First-principles data

reaction Ti(CH3CH(CH3)O)3(NH2)* → Ti(CH3CH(CH3)O)3(NH)* + H* on N/Ti-terminated TiN(100)
functional: RPBE//rev-vdW-DF2
activation barrier from the adsorbed reactant: 1.44 eV

polar orthorhombic (Pca21) HfO$_{2}$, (001) film at 0% biaxial strain
functional: r2SCAN+rVV10
mean Bader charge of Hf: 2.73 e
mean Bader charge of O: -1.37 e

amorphous InGaZnO4, In atom (neighbours O at 2.14, 2.15, 2.16, 2.17, 2.23 and 2.35 Å; nearest metal In at 2.96 Å; 5.13 Å from the defect) at an O vacancy (charge +1; the missing O was bonded to 1 In, 1 Ga and 2 Zn; nearest metals Ga at 1.9 Å, Zn at 2.2 Å, Zn at 2.3 Å, In at 2.5 Å and Zn at 3.3 Å)
functional: HSE06 on r2SCAN geometries
remark: a learned potential made the glass; it may ionize in a larger cell; this form is never the stable one in HSE06
net s spin on the atom (in its PAW sphere): 0.005 electrons
net p spin on the atom (in its PAW sphere): 0.002 electrons
net d spin on the atom (in its PAW sphere): 0.001 electrons

gaseous GeH3(SiH3), name: (silyl)germane
functional: CCSD(T)//ωB97X-D3(BJ)
vertical ionization energy: 10.53 eV

SiCH₃* dissociation to CH₃* + Si* at the (111) surface of iridium
functional: harmonic transition-state theory on optB88-vdW//rev-vdW-DF2
remark: the same calculation in rev-vdW-DF2 missed its lab check on barriers
log10 of the forward rate constant in s⁻¹ (200 °C): -3.0
log10 of the forward rate constant in s⁻¹ (300 °C): -0.2
log10 of the forward rate constant in s⁻¹ (400 °C): 1.7
log10 of the backward rate constant in s⁻¹ (300 °C, per site at unit coverages): 5.8

transfer of the cyclo-CCHCHCHCH ligand from the Mo adatom of Mo(cyclo-CCHCHCHCH)* to the Mo(321) surface
functional: harmonic transition-state theory on rev-vdW-DF2
remark: this method missed its lab check on barriers
log10 of the forward rate constant in s⁻¹ (200 °C): 6.5
log10 of the forward rate constant in s⁻¹ (300 °C): 7.6
log10 of the forward rate constant in s⁻¹ (400 °C): 8.4
log10 of the backward rate constant in s⁻¹ (300 °C, per site at unit coverages): 9.0

a-Al$_{2}$O$_{3}$ with an OH site density of 7.2 sites/nm², pyrrole adsorbed, 1.11 nm² cell, gas at 10 Pa
functional: transition-state theory on optB88-vdW//r2SCAN+rVV10
remark: not checked against measurements; includes a surface proton's move; one patch of a glass that a learned potential made; the slab has a lower form
log10 of the equilibrium fractional coverage by the intact molecule, ignoring reactions (250 °C): -3.2

Si3Ge (P-4m2) with Te on 12.5% of the Ge sites (1.5×10²¹ cm⁻³), ordered alloy, periodic array of neutral dopants, at the undoped r2SCAN lattice, site symmetry -42m
functional: DFT-r2SCAN
remark: not checked against measurements
mean nearest-neighbor distance of Te: 2.659 Å
displacement of Te from the lattice site: 0.00 Å
mean nearest-neighbor distance of the replaced atom in the undoped host: 2.396 Å

Li2AuIn (F-43m), (111) top surface, current in that plane and perpendicular to [10-1], single crystal with fully diffuse surfaces
functional: r2SCAN + a Boltzmann size-effect model
remark: not checked against measurements; its bulk resistivity comes from a calculation that missed its lab check
square-wire resistivity at 295 K (5 nm wide): 27.5 μΩ cm
square-wire resistivity at 295 K (10 nm wide): 18.1 μΩ cm
square-wire resistivity at 295 K (20 nm wide): 13.3 μΩ cm

α-quartz SiO$_{2}$ (P3$_{2}$21, no. 154), Al$_{Si}$-F$_{O}$, charge +1, spin 1/2, about C1 symmetry
functional: r2SCAN on HSE06 geometries
remark: HSE06, which gave the structure, may spread the hole too far
net spin on all the Al atoms: -0.01 electrons
net spin on all the F atoms: 0.00 electrons
net spin on all the O atoms: 1.04 electrons
net spin on all the Si atoms: -0.02 electrons

gas-phase reaction WF6 + cyclo[NHSiH2NHSiH2] → W(NHSiH2NHSiH2F)F5, second reactant: a molecular model of a silazane ring of two Si; surface modeled: silicon nitride
functional: ωB97X-D3(BJ)
remark: a structure keeps a stray imaginary mode
reaction entropy at 298 K and 1 bar: -129.6 J/(mol K)
zero-point contribution to the reaction enthalpy: 5.6 kJ/mol

gaseous TiMeCl2, name: dichloro(methyl)titanium
functional: B2GP-PLYP-D3(BJ)//ωB97X-D3(BJ)
remark: not checked against measurements
vertical ionization energy: 8.53 eV
adiabatic ionization energy: 8.15 eV
vertical electron affinity: 1.07 eV
adiabatic electron affinity: 1.47 eV
anion vertical detachment energy: 1.88 eV

gaseous GaH(NMe2)⁺, cation of: (dimethylamido)hydridogallium
functional: ωB97M-V//ωB97X-D3(BJ)
ground-state spin multiplicity: 1

cubic La$_{3}$Ga (Pm$\bar{3}$m, no. 221)
functional: PBEsol + Boltzmann transport with electron-phonon scattering
remark: the same calculation in r2SCAN missed its lab check; the lattice has imaginary phonons at 295 K in one or more functionals; the mean free path is too short for Boltzmann transport to be reliable; the phonons aren't converged
phonon-limited resistivity at 295 K: 118 μΩ cm
electron mean free path at 295 K, as ρλ over the phonon-limited resistivity: 0.894 nm

β-Ga$_{2}$O$_{3}$ (C2/m) containing Ge_Ga defects at 9.5×10²⁰ cm⁻³ (2.5% of all Ga sites), periodic array of neutral dopants, site beside 4 O, at the undoped r2SCAN lattice, site symmetry m, no spin-orbit coupling
functional: TASK on r2SCAN geometries
remark: not checked against measurements; another form is close in energy, and other methods may prefer it
dopant scattering potential for electrons (rms matrix element times cell volume, between states 0.67 Å⁻¹ apart and 1.19 eV from the band edge): 100 eV Å³

e + CFBr$_{2}$ → F + CBr$_{2}$+ + 2e (dissociative ionization, gas phase)
functional: CCSD(T)//ωB97X-D3(BJ)
remark: not checked against measurements
thermochemical threshold energy at 0 K: 12.96 eV

the reaction cyclo[C(CH3)(SiCl)CHCHCHCH]* → cyclo[C(CH3)(Si)CHCHCHCH]* + Cl* on Si-terminated PtSi(011) (axes b < a < c)
functional: RPBE//rev-vdW-DF2
remark: the surface itself rearranges
activation barrier from the adsorbed reactant: 0.35 eV

gaseous CHF2OCH3⁻, doublet, in loosely held pieces, anion of: difluoromethyl methyl ether
functional: ωB97X-D3(BJ)
remark: the ion is at best metastable
zero-point energy: 1.486 eV

SiClI3 adsorbed on Si-terminated tetragonal MoSi2(112)
functional: detailed balance with unit sticking on RPBE//rev-vdW-DF2
remark: the same calculation in rev-vdW-DF2 missed its lab check on binding energies; an adsorbate has partly split
log10 of the desorption rate constant in s⁻¹ (200 °C): 9.7
log10 of the desorption rate constant in s⁻¹ (300 °C): 10.8
log10 of the desorption rate constant in s⁻¹ (400 °C): 11.6

polar orthorhombic Hf$_{0.5}$Zr$_{0.5}$O$_{2}$ (space group 29) with a cation-site Ti fraction of 6.25%, clamped to the polar phase's (111) plane at +1% biaxial strain, in its own lowest orientation, one quasi-random Hf15Zr15Ti2O64 cell
functional: r2SCAN+rVV10
volume per cation site: 33.62 Å³
mean in-plane stress (positive if tensile): 3.0 GPa

La3Pd4Si4 (Immm), r2SCAN structure, axes a < b < c
functional: HSE06 + Boltzmann transport with a constant mean free path
remark: not checked against measurements
transverse orbital magnetoresistance Δρ/ρ (averaged over three axes, with field times mean free path at 100 T nm): 2.7 %
transverse orbital magnetoresistance Δρ/ρ (averaged over three axes, with field times mean free path at 1000 T nm): 67 %
longitudinal orbital magnetoresistance Δρ/ρ (averaged over three axes, with field times mean free path at 100 T nm): 1.0 %
longitudinal orbital magnetoresistance Δρ/ρ (averaged over three axes, with field times mean free path at 1000 T nm): 17 %

the gas-phase dissociation LaCl3(PH3)⁺ → LaCl3⁺ + PH3
functional: ωB97M-V//ωB97X-D3(BJ)
remark: not checked against measurements
dissociation energy at 0 K: 1.46 eV

bare RuAl(110), Mo atom (in C5MoO5; bonded to 5 C and O, and to 2 Al of the surface) of reacted Mo(CO)6 (split into C5MoO5 (on Al and Ru) and CO (on Al and Ru)), coverage 1.00 per nm²
functional: PBEsol ΔSCF on r2SCAN+rVV10 geometries
remark: not checked against measurements; other products may be lower; less sure for a transition metal in a compound
core-level Mo 3d5/2 binding-energy shift (relative to Mo bonded to 6 C in gaseous hexacarbonylmolybdenum, after adding the adsorbate-free surface's work function): -2.51 eV

H transfer from adsorbed cyclo[CH$_{2}$CH$_{2}$CHCHCH] to the Ru(10$\bar{1}$5) surface to form adsorbed cyclopentadiene
functional: harmonic transition-state theory on RPBE//rev-vdW-DF2
log10 of the forward rate constant in s⁻¹ (200 °C): 10.8
log10 of the forward rate constant in s⁻¹ (300 °C): 11.2
log10 of the forward rate constant in s⁻¹ (400 °C): 11.4
log10 of the backward rate constant in s⁻¹ (300 °C, per site at unit coverages): 7.1